Calculated properties

* GaAl3PAs3 (space group Pm): DFT-r2SCAN bulk modulus K 79 GPa
* SrAuBi (space group I4_1md): PET-OMat-S (machine-learned potential) formation energy -0.7 eV atom⁻¹
* Lu2TaBiO8 (space group C2): DFT-PBEsol static dielectric constant 26
* LaBiO2S (space group P2_1/m): DFT-r2SCAN (remark: doubtful) hole effective mass (harmonic mean over directions) 1.428 m_0